Simulation summary

Task: estimate the r2SCAN meta-GGA result for CuInMg₂ (#139).
Answer: plasma frequency ω_p 7.66 eV, root-mean-square Fermi velocity 11.7 ×10⁵ m/s, resistivity–mean free path product (ρλ) 10.4 ×10⁻¹⁶ Ω m², smallest intraband plasma frequency 7.18 eV, largest principal value of ω_p 7.89 eV and resistivity × MFP along the best axis 9.98 ×10⁻¹⁶ Ω m²

Q: What does r2SCAN meta-GGA give for CoPd₉Zn₂ (#123)?
A: The plasma frequency ω_p is 3.82 eV, the root-mean-square Fermi velocity is 2.84 ×10⁵ m/s, the resistivity–mean free path product (ρλ) is 11.6 ×10⁻¹⁶ Ω m², the smallest intraband plasma frequency is 2.36 eV, the largest principal value of ω_p is 4.37 eV and the resistivity × MFP along the best axis is 9.19 ×10⁻¹⁶ Ω m².

Q: What does r2SCAN meta-GGA give for CrSiV₂ (#131)?
A: The plasma frequency ω_p is 2.29 eV, the root-mean-square Fermi velocity is 2.25 ×10⁵ m/s, the resistivity–mean free path product (ρλ) is 22.7 ×10⁻¹⁶ Ω m², the smallest intraband plasma frequency is 2.15 eV, the largest principal value of ω_p is 2.54 eV and the resistivity × MFP along the best axis is 19.1 ×10⁻¹⁶ Ω m².

Task: estimate the r2SCAN meta-GGA result for AuLaPdY (#38).
Answer: plasma frequency ω_p 4.02 eV, root-mean-square Fermi velocity 4.95 ×10⁵ m/s, resistivity–mean free path product (ρλ) 15.8 ×10⁻¹⁶ Ω m², smallest intraband plasma frequency 3.16 eV, largest principal value of ω_p 4.48 eV and resistivity × MFP along the best axis 13.6 ×10⁻¹⁶ Ω m²

Task: estimate the r2SCAN meta-GGA result for CGa₂Y₄ (#139).
Answer: plasma frequency ω_p 0.70 eV, root-mean-square Fermi velocity 2.66 ×10⁵ m/s, resistivity–mean free path product (ρλ) 311 ×10⁻¹⁶ Ω m², smallest intraband plasma frequency 0.53 eV, largest principal value of ω_p 0.96 eV and resistivity × MFP along the best axis 171 ×10⁻¹⁶ Ω m²

Q: What does r2SCAN meta-GGA give for HfN₃Zr₅ (#65)?
A: The plasma frequency ω_p is 3.79 eV, the root-mean-square Fermi velocity is 4.58 ×10⁵ m/s, the resistivity–mean free path product (ρλ) is 16.1 ×10⁻¹⁶ Ω m², the smallest intraband plasma frequency is 2.90 eV, the largest principal value of ω_p is 5.06 eV and the resistivity × MFP along the best axis is 9.02 ×10⁻¹⁶ Ω m².

Task: estimate the r2SCAN meta-GGA result for Cu₄Pd₄Zn (#139).
Answer: plasma frequency ω_p 6.39 eV, root-mean-square Fermi velocity 8.18 ×10⁵ m/s, resistivity–mean free path product (ρλ) 10.3 ×10⁻¹⁶ Ω m², smallest intraband plasma frequency 6.12 eV, largest principal value of ω_p 6.53 eV and resistivity × MFP along the best axis 10.1 ×10⁻¹⁶ Ω m²

Q: What does r2SCAN+rVV10 give for Ca₂La₃Te₆Y (#12)?
A: The plasma frequency ω_p is 3.48 eV, the root-mean-square Fermi velocity is 5.54 ×10⁵ m/s, the resistivity–mean free path product (ρλ) is 23.6 ×10⁻¹⁶ Ω m², the smallest intraband plasma frequency is 3.14 eV, the largest principal value of ω_p is 3.68 eV and the resistivity × MFP along the best axis is 21.7 ×10⁻¹⁶ Ω m².

Q: What does r2SCAN meta-GGA give for Ba₂Cu₃RhSb₄ (#115)?
A: The plasma frequency ω_p is 3.41 eV, the root-mean-square Fermi velocity is 5.33 ×10⁵ m/s, the resistivity–mean free path product (ρλ) is 25.2 ×10⁻¹⁶ Ω m², the smallest intraband plasma frequency is 1.67 eV, the largest principal value of ω_p is 4.01 eV and the resistivity × MFP along the best axis is 18.7 ×10⁻¹⁶ Ω m².

Q: What does r2SCAN meta-GGA give for BaCu3Zn2 (Cmcm)?
A: The plasma frequency ω_p is 3.72 eV, the root-mean-square Fermi velocity is 4.72 ×10⁵ m/s, the resistivity–mean free path product (ρλ) is 18.3 ×10⁻¹⁶ Ω m², the smallest intraband plasma frequency is 2.90 eV, the largest principal value of ω_p is 4.24 eV and the resistivity × MFP along the best axis is 14.9 ×10⁻¹⁶ Ω m².

Q: What does r2SCAN meta-GGA give for InPd₈Sb₂ (#8)?
A: The plasma frequency ω_p is 3.91 eV, the root-mean-square Fermi velocity is 5.14 ×10⁵ m/s, the resistivity–mean free path product (ρλ) is 17.4 ×10⁻¹⁶ Ω m², the smallest intraband plasma frequency is 3.34 eV, the largest principal value of ω_p is 4.81 eV and the resistivity × MFP along the best axis is 12.3 ×10⁻¹⁶ Ω m².

Task: estimate the r2SCAN meta-GGA result for LiPd₂Sn₄Yb (#38).
Answer: plasma frequency ω_p 4.28 eV, root-mean-square Fermi velocity 6.02 ×10⁵ m/s, resistivity–mean free path product (ρλ) 16.8 ×10⁻¹⁶ Ω m², smallest intraband plasma frequency 4.10 eV, largest principal value of ω_p 4.43 eV and resistivity × MFP along the best axis 16.0 ×10⁻¹⁶ Ω m²

Task: estimate the r2SCAN meta-GGA result for Sc2Ni2Si (C2/c).
Answer: plasma frequency ω_p 2.82 eV, root-mean-square Fermi velocity 2.75 ×10⁵ m/s, resistivity–mean free path product (ρλ) 19.0 ×10⁻¹⁶ Ω m², smallest intraband plasma frequency 2.22 eV, largest principal value of ω_p 3.21 eV and resistivity × MFP along the best axis 15.7 ×10⁻¹⁶ Ω m²

Task: estimate the r2SCAN+rVV10 result for NaSb₂Te₆Tl₃ (#12).
Answer: plasma frequency ω_p 2.45 eV, root-mean-square Fermi velocity 4.03 ×10⁵ m/s, resistivity–mean free path product (ρλ) 35.6 ×10⁻¹⁶ Ω m², smallest intraband plasma frequency 2.10 eV, largest principal value of ω_p 2.82 eV and resistivity × MFP along the best axis 26.9 ×10⁻¹⁶ Ω m²

Task: estimate the r2SCAN meta-GGA result for La5Sn11 (Immm).
Answer: plasma frequency ω_p 3.57 eV, root-mean-square Fermi velocity 5.70 ×10⁵ m/s, resistivity–mean free path product (ρλ) 25.0 ×10⁻¹⁶ Ω m², smallest intraband plasma frequency 1.71 eV, largest principal value of ω_p 4.54 eV and resistivity × MFP along the best axis 16.1 ×10⁻¹⁶ Ω m²

Task: estimate the r2SCAN meta-GGA result for CCrGaSc₂ (#123).
Answer: plasma frequency ω_p 3.32 eV, root-mean-square Fermi velocity 3.91 ×10⁵ m/s, resistivity–mean free path product (ρλ) 18.6 ×10⁻¹⁶ Ω m², smallest intraband plasma frequency 3.00 eV, largest principal value of ω_p 3.47 eV and resistivity × MFP along the best axis 18.1 ×10⁻¹⁶ Ω m²

Task: estimate the r2SCAN meta-GGA result for Ni₅SZn (#123).
Answer: plasma frequency ω_p 2.55 eV, root-mean-square Fermi velocity 3.42 ×10⁵ m/s, resistivity–mean free path product (ρλ) 28.4 ×10⁻¹⁶ Ω m², smallest intraband plasma frequency 2.34 eV, largest principal value of ω_p 2.92 eV and resistivity × MFP along the best axis 22.3 ×10⁻¹⁶ Ω m²

Task: estimate the r2SCAN meta-GGA result for Ba₃GaPd₃ (#12).
Answer: plasma frequency ω_p 2.27 eV, root-mean-square Fermi velocity 3.70 ×10⁵ m/s, resistivity–mean free path product (ρλ) 38.1 ×10⁻¹⁶ Ω m², smallest intraband plasma frequency 1.73 eV, largest principal value of ω_p 2.83 eV and resistivity × MFP along the best axis 26.4 ×10⁻¹⁶ Ω m²

Task: estimate the r2SCAN+rVV10 result for Bi₃Te₄ (#65).
Answer: plasma frequency ω_p 5.24 eV, root-mean-square Fermi velocity 9.78 ×10⁵ m/s, resistivity–mean free path product (ρλ) 19.1 ×10⁻¹⁶ Ω m², smallest intraband plasma frequency 5.03 eV, largest principal value of ω_p 5.46 eV and resistivity × MFP along the best axis 18.6 ×10⁻¹⁶ Ω m²

Q: What does r2SCAN meta-GGA give for Fe₂Ir₆Zn (#136)?
A: The plasma frequency ω_p is 3.00 eV, the root-mean-square Fermi velocity is 2.37 ×10⁵ m/s, the resistivity–mean free path product (ρλ) is 14.3 ×10⁻¹⁶ Ω m², the smallest intraband plasma frequency is 2.75 eV, the largest principal value of ω_p is 3.45 eV and the resistivity × MFP along the best axis is 10.9 ×10⁻¹⁶ Ω m².

Task: estimate the r2SCAN meta-GGA result for Si₄Tb₂Ti₃ (#92).
Answer: plasma frequency ω_p 1.70 eV, root-mean-square Fermi velocity 1.82 ×10⁵ m/s, resistivity–mean free path product (ρλ) 33.3 ×10⁻¹⁶ Ω m², smallest intraband plasma frequency 1.27 eV, largest principal value of ω_p 1.87 eV and resistivity × MFP along the best axis 27.9 ×10⁻¹⁶ Ω m²

Task: estimate the r2SCAN meta-GGA result for B₆Nb₂Ti₃ (#65).
Answer: plasma frequency ω_p 4.06 eV, root-mean-square Fermi velocity 4.52 ×10⁵ m/s, resistivity–mean free path product (ρλ) 14.7 ×10⁻¹⁶ Ω m², smallest intraband plasma frequency 2.94 eV, largest principal value of ω_p 5.51 eV and resistivity × MFP along the best axis 8.08 ×10⁻¹⁶ Ω m²

Task: estimate the r2SCAN+rVV10 result for BiRb₃Se₈U₃ (#166).
Answer: plasma frequency ω_p 1.35 eV, root-mean-square Fermi velocity 3.14 ×10⁵ m/s, resistivity–mean free path product (ρλ) 86.0 ×10⁻¹⁶ Ω m², smallest intraband plasma frequency 0.04 eV, largest principal value of ω_p 1.66 eV and resistivity × MFP along the best axis 57.3 ×10⁻¹⁶ Ω m²

Q: What does r2SCAN meta-GGA give for AsPdV₆ (#200)?
A: The plasma frequency ω_p is 2.87 eV, the root-mean-square Fermi velocity is 2.19 ×10⁵ m/s, the resistivity–mean free path product (ρλ) is 14.0 ×10⁻¹⁶ Ω m² and the transport spin polarization P_t is -28 %.